{"compound": "Li2MgGeSe2S2", "space_group": "C2", "method": "r²SCAN", "remark": "doubtful", "average electron effective mass [m₀]": 0.76}